| formula | space group | functional | result |
|---|---|---|---|
| Sr<sub>5</sub>In<sub>2</sub>As<sub>6</sub> | Pbam | r2SCAN+rVV10 | C<sub>11</sub> 98.9 GPa; C<sub>12</sub> 19.9 GPa; C<sub>13</sub> 22.9 GPa; C<sub>22</sub> 87.4 GPa; C<sub>23</sub> 30.4 GPa; C<sub>33</sub> 98.9 GPa |
| Tb<sub>2</sub>O<sub>2</sub>Te | I4/mmm | DFT-r2SCAN | energy spacing of the two uppermost valence bands 1.35 eV |
| Na<sub>5</sub>AgI<sub>6</sub> | C2/m | r2SCAN+rVV10 | energy above the convex hull 13 meV atom⁻¹; cohesive energy (E<sub>coh</sub>) 2.72 eV per atom; calculated density 4.28 g/cc; formation energy with SOC -1.244 eV per atom |
| Zn2(O2)F4 | C2/m | r2SCAN+rVV10 | DOS effective mass m*<sub>DOS</sub> (holes) 14 m_0; hole effective density of states (Nv) at 300 K 1.3e+21 per cm³; energy offset ΔE to the next same-spin valence band 0.10 eV |
| ErPt<sub>3</sub>Al<sub>5</sub> | Pnma | DFT-r2SCAN | C<sub>44</sub> 71.5 GPa; C<sub>55</sub> 30.2 GPa; C<sub>66</sub> 47.4 GPa |
| La<sub>2</sub>Rh<sub>4</sub>Ge<sub>3</sub> | Cmce | DFT-r2SCAN | CIELAB lightness L* 77; a* (CIELAB colour) -2; color parameter b* 2; C* 3 |
| NOTT-400 (C<sub>16</sub>H<sub>8</sub>O<sub>10</sub>Sc<sub>2</sub>) | - | r2SCAN+rVV10 | ΔE<sub>f</sub> -0.92 eV per atom |
| hannayite ((NH<sub>4</sub>)<sub>2</sub>Mg<sub>3</sub>(HPO<sub>4</sub>)<sub>4</sub>·8H<sub>2</sub>O) | - | DFT-r2SCAN | E<sub>g</sub> (r2SCAN, no SOC) 5.91 eV |
| LaY(AsO<sub>4</sub>)<sub>2</sub> | I-4 | DFT-r2SCAN | in-plane (ab) electron effective mass 0.61 m_0; m<sub>e</sub>*[001] 0.68 m_0 |
| MnNi<sub>2</sub> | C2/m | DFT-r2SCAN | mean net atomic charge of Mn from Bader analysis 0.62 e; mean net atomic charge of Ni from Bader analysis -0.31 e |
| Sr<sub>6</sub>Bi<sub>2</sub>PI<sub>3</sub> | C2/m | r2SCAN+rVV10 | mean net atomic charge of Sr from Bader analysis 1.44 e; mean net atomic charge of Bi from Bader analysis -1.96 e; mean net atomic charge of P from Bader analysis -2.07 e; mean net atomic charge of I from Bader analysis -0.88 e |
| Pd<sub>2</sub>InSn | Imma | DFT-r2SCAN | bare intraband plasma frequency ħω_p 5.33 eV; minimum Drude plasma frequency over polarization directions 5.24 eV; lowest plasmon energy 11.08 eV; localized surface plasmon resonance quality factor −ε<sub>1</sub>/ε<sub>2</sub> at 633 nm 0.11; solar absorptivity of the opaque material 36 %; luminous transmittance of a 10 nm thick film 21 % |